Simulation summary

Compound; System; Functional; Remark; Solution energy (taking up rock-salt MgO and giving off corundum) [eV per Mg]
a free-standing (0001) film of 7 cation layers cut from α (corundum, R-3c) Al2O3; indexed on a 4.8 × 4.8 × 13.0 Å cell, 2×2 cell, bare, doped with 2 Mg for Al and 1 O vacancy per 78 Å² cell, dopants in the second cation layer; one-shot HSE06 on r²SCAN+rVV10 orbitals and geometries; not checked against measurements; 1.451